DFT results

At the r2SCAN+rVV10 level, C8H8F4I2N2 (P21/c) shows an E_above_hull of 365 meV/atom, a cohesion energy of 4.37 eV per atom, a mass density of 2.52 g/cc and a formation energy E_f calculated with spin–orbit coupling (SOC) of -0.353 eV per atom.

According to r²SCAN, the La-Y-Sc compound LaY7Sc2 (Immm) has a calculated E_g of 0.0 eV.

At the r²SCAN level, the Sr-Zn-Sn compound SrZn2Sn2 (P4/nmm) shows a density of states at the Fermi level with spin-orbit coupling of 0.22 per eV per atom.

According to r²SCAN, the Fe-Pd-Pt compound Fe4Pd3Pt (Pmma) has a 3d orbital population per Fe atom (occupied states) of 6.5, a centroid of the occupied Fe 3d PDOS (E_F = 0) of -3.21 eV, a 4d orbital population per Pd atom (occupied states) of 9.3, a centroid of the occupied Pd 4d PDOS (E_F = 0) of -3.47 eV, a 5d orbital population per Pt atom (occupied states) of 9.1 and a centroid of the occupied Pt 5d PDOS (E_F = 0) of -3.74 eV.

At the r²SCAN level, the Mo-Fe-Co compound Mo2FeCo3 (P63/mmc) shows a modulus of rigidity of 97.6 GPa, a modulus of elasticity of 255 GPa, a Poisson's coefficient ν of 0.31, a mass density of 9.45 g/cc, an incompressibility K of 222 GPa and an A^U of 0.10.

According to r²SCAN, the Ba-Mg-Pd compound BaMg4Pd (Pmma) has an orbital-resolved DOS at E_F for Ba 5d (eV⁻¹ per Ba atom) of 1.07 and an orbital-resolved DOS at E_F for Pd 4d (eV⁻¹ per Pd atom) of 0.10.

According to r²SCAN, the Sc-Mg-Rh-Ga compound Sc4MgRh2Ga (R-3m) has a mean Sc Bader volume of 11.7 Å^3, a mean Mg Bader volume of 7.4 Å^3, a mean Rh Bader volume of 34.2 Å^3 and a mean Ga Bader volume of 23.7 Å^3.

According to r2SCAN+rVV10, the sodium cerium uranium selenide Na2CeUSe4 (P2/m) has a m*_DOS (electrons) of 0.87 m_e, a conduction band effective density of states N_c at 300 K of 2e+19 cm⁻³, a splitting between the lowest CB and the next like-spin CB of 0.01 eV, a m_h of 5.5 m_e, a density of states effective mass of holes of 8.1 m_e and a VB effective density of states at 300 K of 5.8e+20 cm⁻³.

According to r²SCAN, the Cu-Au-Sn compound Cu2AuSn (Ama2) has a Drude plasma frequency of 6.42 eV, a root-mean-square Fermi velocity of 9.96 ×10⁵ m/s, a resistivity–mean free path product (ρλ) of 12.1 ×10⁻¹⁶ Ω m², a ħω_p,min of 6.16 eV, a highest plasma frequency ω_p in any direction of 6.73 eV and a ρ_0λ along the best axis of 10.9 ×10⁻¹⁶ Ω m².

At the r2SCAN+rVV10 level, As2HeO3 (Fd-3m) shows a volume of 15 Å³ per atom.

At the r²SCAN level, the platinum rhodium telluride PtRh2Te2 (Ibam) shows a real part of the dielectric constant at a wavelength of 633 nm of 0.43 and a dielectric loss factor ε″ at 633 nm wavelength of 23.

At the r²SCAN level, the Ba-Ni-Zn compound Ba2Ni2Zn (Immm) shows an orbital-resolved DOS at E_F for Ba 5d (eV⁻¹ per Ba atom) of 0.72, an orbital-resolved DOS at E_F for Ni 3d (eV⁻¹ per Ni atom) of 0.66 and an orbital-resolved DOS at E_F for Zn 3d (eV⁻¹ per Zn atom) of 0.010.

According to r²SCAN, La2AgAu3In4 (P-4m2) has a wavelength at the reflectance minimum of 480 nm and a R at the reflectance dip of 42 %.

According to r2SCAN+U, MgMn2WO6 (P21/c) has a bulk modulus divided by modulus of rigidity of 2.01, a speed of sound (longitudinal) of 6.46 km s⁻¹, a transverse speed of sound of 3.53 km s⁻¹, an average speed of sound of 3.94 km s⁻¹, a characteristic Debye temperature Θ of 531 K and a theoretical minimum κ_L of 1.5 W/(m K).

At the r²SCAN level, the nickel zinc germanide Ni6Zn5Ge (Cmmm) shows a R at λ = 450 nm of 40 %, a R at λ = 550 nm of 51 %, a R at λ = 633 nm of 56 % and a R at λ = 650 nm of 58 %.

At the HSE level, the barium strontium magnesium selenide BaSrMgSe3 (Pnma) shows a calculated E_g of 2.9 eV.

According to r²SCAN, the Ca-Au-Ga compound Ca2Au3Ga2 (C2/m) has an unscreened free-electron (Drude) plasma energy of 4.59 eV, a minimum unscreened plasma energy over polarizations of 3.30 eV, a lowest volume plasmon energy E_p of 12.00 eV, a −ε_1/ε_2 at 633 nm of 0.51, a solar energy absorption of an opaque layer of 36 % and a luminous transmittance of a 10 nm thick film of 27 %.

At the r2SCAN+rVV10 level, the radium lead bromide RaPb5Br12 (C2/m) shows an E_above_hull of 66 meV/atom, a cohesion energy of 3.17 eV per atom, a mass density of 5.65 g/cc and a formation energy E_f calculated with spin–orbit coupling (SOC) of -1.152 eV per atom.

According to r²SCAN, the W-Al compound W5Al (Cmmm) has an average QTAIM charge of W of -0.29 e and an average QTAIM charge of Al of 1.44 e.

At the r2SCAN+rVV10 level, C10H6N2O4 (C2/c) shows an E_above_hull of 398 meV/atom, a cohesion energy of 5.27 eV per atom and a mass density of 1.67 g/cc.

According to r2SCAN+rVV10, the potassium strontium aluminum phosphide K3Sr3AlP4 (P63mc) has an electron band mass of 0.40 m_e.

At the r2SCAN+rVV10 level, the sodium silver chloride NaAg2Cl5 (Cmcm) shows an electric field gradient (EFG) V_zz at sodium nuclei of -0.91 ×10²¹ V/m², a quadrupole asymmetry parameter for sodium of 0.05, a magnitude of C_Q(Na) of 2.28 MHz, a highest nuclear quadrupole resonance frequency of sodium of 1.14 MHz, an electric field gradient (EFG) V_zz at silver nuclei of -7.58 ×10²¹ V/m² and a quadrupole asymmetry parameter for silver of 0.58.

At the r2SCAN+rVV10 level, C10H23NO4 (P-1) shows a formation enthalpy of -0.4 eV per atom.

At the HSE level, the silver copper chromium selenide AgCu3Cr8Se16 (R3m) shows a calculated E_g of 0.0 eV.

At the r²SCAN level, the Y-Mg-Ga compound YMg3Ga2 (Immm) shows a first-neighbor distance r(Ga–Ga) of 2.47 Å, a minimum magnesium–gallium bond distance d_min of 2.71 Å and a minimum yttrium–gallium bond distance d_min of 3.10 Å.

At the HSE level, the thallium lanthanum cerium selenide Tl3La2CeSe6 (C2/m) shows a calculated E_g of 2.1 eV.

At the r2SCAN+rVV10 level, the 121Sb Mössbauer spectrum of Ba4BiOSb (Cmcm) shows a δ(Sb) relative to InSb of 1.28 mm/s, a nuclear quadrupole coupling constant of antimony of 2.07 mm/s, an electric field gradient (EFG) V_zz at antimony nuclei of -4.73 ×10²¹ V/m² and a quadrupole asymmetry parameter for antimony of 0.76.

According to r2SCAN+rVV10, BrCl3Cs4 (Cmmm) has an E(VB) − E(VB−1) of 0.00 eV.

According to r²SCAN, O9P3Ru (P21/c) has a Ru magnetic moment of 0.64 μB.

At the r2SCAN+rVV10 level, the rubidium gold sulfide Rb4Au6S5 (P-62c) shows a bulk elastic modulus of 23 GPa.

According to r²SCAN, HfTiSbP (P63mc) has an electric field gradient (EFG) V_zz at phosphorus nuclei of 0.60 ×10²¹ V/m² and a quadrupole asymmetry parameter for phosphorus of 0.00.

According to r2SCAN+U, CuCo(SO4)2 (P21/c) has a net magnetization of 0.0 μB per atom.